Simulation summary

HSE06 run on Be3MgTe4 (P-43m) finished: lowest zone-center optical phonon frequency (negative if imaginary) = 82.21 cm⁻¹
r²SCAN+D3(BJ) run on 1T-HfSe2 (P-3m1), at 2 GPa finished: lowest zone-center optical phonon frequency (negative if imaginary) = 110.9 cm⁻¹
PET-MAD-S 1.6 (machine-learned potential) run on Mg5PdIn (P4/mmm) finished: lowest zone-center optical phonon frequency (negative if imaginary) = 94.51 cm⁻¹
HSE06 run on Sc3Pd2Ru (P4/mmm) finished: lowest zone-center optical phonon frequency (negative if imaginary) = 91.03 cm⁻¹